{"compound": "LaCu3S3", "space_group": "P-31m", "method": "r2SCAN", "highest infrared-active longitudinal optical mode frequency [cm-1]": 303}
{"compound": "CaFe4(PO4)4", "space_group": "P1", "method": "r2SCAN+U and HSE06", "highest infrared-active longitudinal optical mode frequency [cm-1]": 1204}
{"compound": "InSiTe3", "space_group": "P-31m", "method": "r2SCAN and r2SCAN+rVV10", "highest infrared-active longitudinal optical mode frequency [cm-1]": 364}
{"compound": "BaAs2", "space_group": "Pc", "method": "r2SCAN and r2SCAN+rVV10", "highest infrared-active longitudinal optical mode frequency [cm-1]": 246}
{"compound": "alpha-cadmium(II) chromate", "method": "r2SCAN", "highest infrared-active longitudinal optical mode frequency [cm-1]": 1017}
{"compound": "normal spinel dimagnesium titanate", "method": "r2SCAN", "highest infrared-active longitudinal optical mode frequency [cm-1]": 833}
{"compound": "BaSrGa4O8", "space_group": "Imm2", "method": "r2SCAN", "highest infrared-active longitudinal optical mode frequency [cm-1]": 819}
{"compound": "Sr4GeTe5", "space_group": "I4", "method": "r2SCAN and r2SCAN+rVV10", "highest infrared-active longitudinal optical mode frequency [cm-1]": 176}
{"compound": "Li-natrolite (Li2Al2Si3O10·2H2O)", "method": "r2SCAN", "highest infrared-active longitudinal optical mode frequency [cm-1]": 3735}
{"compound": "YBO2Se", "space_group": "Cmc2_1", "method": "r2SCAN", "highest infrared-active longitudinal optical mode frequency [cm-1]": 1587}
{"compound": "Ca3MgFe2(CO3)6", "space_group": "P-1", "method": "r2SCAN+U and HSE06", "highest infrared-active longitudinal optical mode frequency [cm-1]": 1586}
{"compound": "ZnTeF6", "space_group": "R-3", "method": "r2SCAN", "highest infrared-active longitudinal optical mode frequency [cm-1]": 533}
{"compound": "Ba(C2H2O4)(C2O4)·2H2O", "space_group": "C2/c", "method": "r2SCAN and r2SCAN+rVV10", "highest infrared-active longitudinal optical mode frequency [cm-1]": 3691}
{"compound": "chromium dinitride", "space_group": "P-6m2", "method": "r2SCAN", "highest infrared-active longitudinal optical mode frequency [cm-1]": 828}
{"compound": "paraelectric antimony sulphoiodide", "method": "r2SCAN and r2SCAN+rVV10", "highest infrared-active longitudinal optical mode frequency [cm-1]": 330}
{"compound": "Cr2MoO6", "space_group": "P4_2/mnm", "method": "r2SCAN+U and HSE06", "highest infrared-active longitudinal optical mode frequency [cm-1]": 804}
{"compound": "tricalcium dinitride", "space_group": "C2/m", "method": "r2SCAN", "highest infrared-active longitudinal optical mode frequency [cm-1]": 578}
{"compound": "Rb2(H3PO4)(SeO4)", "space_group": "Pc", "method": "r2SCAN", "highest infrared-active longitudinal optical mode frequency [cm-1]": 2778}
{"compound": "Ca2NiF6", "space_group": "P42/mnm", "method": "r2SCAN+U and HSE06", "highest infrared-active longitudinal optical mode frequency [cm-1]": 522}
{"compound": "Ba3Zr2VO9", "space_group": "C2/m", "method": "r2SCAN+U and HSE06", "highest infrared-active longitudinal optical mode frequency [cm-1]": 791}
{"compound": "ferric selenate", "space_group": "P2_1/c", "method": "r2SCAN+U and HSE06", "highest infrared-active longitudinal optical mode frequency [cm-1]": 991}
{"compound": "Sr2Ca2P2O", "space_group": "I4/mmm", "method": "r2SCAN", "highest infrared-active longitudinal optical mode frequency [cm-1]": 456}
{"compound": "LiC3O3N3H3Cl", "space_group": "R3m", "method": "r2SCAN and r2SCAN+rVV10", "highest infrared-active longitudinal optical mode frequency [cm-1]": 3200}
{"compound": "BaY4Si5O17", "space_group": "P2_1/m", "method": "r2SCAN", "highest infrared-active longitudinal optical mode frequency [cm-1]": 1137}
{"compound": "zinc indium telluride", "space_group": "P-42m", "method": "r2SCAN and r2SCAN+rVV10", "highest infrared-active longitudinal optical mode frequency [cm-1]": 196}
{"compound": "α-dirubidium oxalate", "method": "r2SCAN", "highest infrared-active longitudinal optical mode frequency [cm-1]": 1640}
{"compound": "LaMo2O7F", "space_group": "P2/c", "method": "r2SCAN", "highest infrared-active longitudinal optical mode frequency [cm-1]": 1001}
{"compound": "SrTiV2O8", "space_group": "C2/m", "method": "r2SCAN", "highest infrared-active longitudinal optical mode frequency [cm-1]": 996}
{"compound": "Cu2FeSn3S8", "space_group": "R-3m", "method": "r2SCAN+U and PBEsol+U", "highest infrared-active longitudinal optical mode frequency [cm-1]": 358}
{"compound": "BaRu2Xe5F22", "space_group": "Fmmm", "method": "r2SCAN and HSE06", "highest infrared-active longitudinal optical mode frequency [cm-1]": 691}
{"compound": "CsNaS", "space_group": "P4/nmm", "method": "r2SCAN and r2SCAN+rVV10", "highest infrared-active longitudinal optical mode frequency [cm-1]": 269}
{"compound": "NdGaO3", "space_group": "Pnma", "method": "r2SCAN", "highest infrared-active longitudinal optical mode frequency [cm-1]": 649}